Simulation summary

The (001) surface of ReFeB4 (Pmma) was studied in RPBE, where its E_ads(C) from RPBE equals 1.28 eV, its E_ads(O) from RPBE equals -0.12 eV and its RPBE adsorption energy difference E_ads(C) − E_ads(O) equals 1.40 eV.

The (112) facet of ReCoB (Pnma) was studied in RPBE, where its E_ads(C) from RPBE equals 1.35 eV, its E_ads(O) from RPBE equals -0.82 eV and its RPBE adsorption energy difference E_ads(C) − E_ads(O) equals 2.17 eV.

Within RPBE, the (001) facet of Mn₂As (P4/nmm) (slab: large) (remark: relaxed again to a volume 8% smaller than its try's) is found to have an E_ads(C) from RPBE of 3.55 eV, an E_ads(O) from RPBE of 1.05 eV and a RPBE adsorption energy difference E_ads(C) − E_ads(O) of 2.50 eV.

Within RPBE, the (0001) surface of Pt19Ag6Au5B4 (P31m) is found to have an E_ads(C) from RPBE of 3.94 eV, a RPBE-calculated adsorption energy E_ads for CH₃ of 1.02 eV and a C adsorption energy minus CH₃ adsorption energy (RPBE) of 2.91 eV.

Within RPBE, the (010) facet of Sm₂Ni₂In (Cmmm) is found to have an E_ads(C) from RPBE of 2.47 eV.

Within RPBE, the (114) facet of Fe₃Si (I4/mmm) is found to have an E_ads(C) from RPBE of 2.03 eV, an E_ads(O) from RPBE of -0.20 eV and a RPBE adsorption energy difference E_ads(C) − E_ads(O) of 2.23 eV.

The (001) facet of NiPt₃Zn₄ (P2/m) was studied in RPBE, where its E_ads(C) from RPBE equals 3.69 eV, its RPBE-calculated adsorption energy E_ads for CH₃ equals 0.96 eV and its C adsorption energy minus CH₃ adsorption energy (RPBE) equals 2.73 eV.

The (001) facet of Sc₂CoGe₆ (Amm2) was studied in RPBE, where its E_ads(C) from RPBE equals 2.73 eV, its RPBE-calculated adsorption energy E_ads for CH₃ equals 0.68 eV and its C adsorption energy minus CH₃ adsorption energy (RPBE) equals 2.05 eV.